DFT results

We ran DFT (PBEsol) on Sc4ZrS (space group C2/c) (at p = 1 GPa) and found that its V/N is 22 A^3/atom. When Mn5Pt4Au (space group P4/mmm) (↑↓↑↓ spin stacking of (100) planes) is calculated with DFT (r2SCAN), the density ρ is 13.76 g/cc and the average nearest-neighbor distance is 2.708 Å. We ran HSEsol on Al2InGa5As7Sb (space group Pm) (under uniaxial strain of +1% in the [001] direction) (remark: doubtful: the result may owe much to the strain of another method's geometry) and found that its calculated electronic band gap is 0.2 eV. When Ta2Si (ditantalum silicide) (space group I4/mcm) (under uniaxial strain of -0.8% in the [100] direction) is calculated with HISS, the V/N is 16 A^3/atom. We ran DFT (r2SCAN) on HfV2SiC4 (space group P3m1) (at p = 4 GPa) and found that its relative volume change is -2.063 %. When Ba2HgSbBi (space group Cmc2_1) is calculated with HSE12, the calculated minimum direct band gap is 0.399 eV. When cubic perovskite lithium barium hydride is calculated with PBEsol+D3(BJ), the minimum optical phonon frequency ω_min at the Γ point (imaginary modes negative) is 314.7 1/cm, the average high-frequency dielectric constant is 5.422, the mean long-wavelength refractive index is 2.329 and the extraordinary minus ordinary refractive index is 0.000. We ran TASK on monoclinic Ba2BiTaO6 (under uniaxial strain of -0.75% in the [001] direction) and found that its onset of the high-absorption region (α ≥ 10/μm) is 4.249 eV, its reflectivity at 589 nm is 13.55 %, its refractive index at 589 nm is 2.165, its extinction coefficient k at 589 nm is 0.000, its refractive index at 193 nm is 2.669 and its extinction coefficient k at 193 nm is 1.289. We ran SCAN+rVV10 on VPt3Se6Te2 (space group P3m1) (uniaxially strained by +2% along [11-20], zero transverse strain) and found that its spin polarisation of the electronic states near the Fermi level is 42.91 % and its highest spin magnetic moment among all atomic sites is 1.867 Bohr magnetons. We ran vdW-DF-cx on MnFe2Ni (space group P4/mmm) ((001)-plane biaxial strain: +0.8%) (remark: doubtful) and found that its magnetization M is 0.7 μ_B/atom. We ran rSCAN on NiH3 (space group Pm-3m) and found that its calculated electronic band gap is 0.0 eV. We ran DFT (LDA) on CoAg2Cu2Al5 (space group Cm) (remark: doubtful: it includes the strain energy of another functional's geometry) and found that its enthalpy of formation is -0.2 eV/atom. We ran MS-B86bl on Sc6MnGeN (space group F-43m) and found that its magnetization M is 0.2 μ_B/atom. We ran DFT (PBEsol) on Sr2CuGaO3S (space group P4/nmm) and found that its V/N is 14 A^3/atom. When Fe3NiN4 (space group P-43m) is calculated with AM05, the V/N is 9 A^3/atom. We ran TASK on Rb2NaTa3O9 (space group P-3m1) (constrained to the K2NaTa3O9 lattice) (remark: doubtful) and found that its direction-averaged hole mass m_h (harmonic mean) is 1.472 m_0.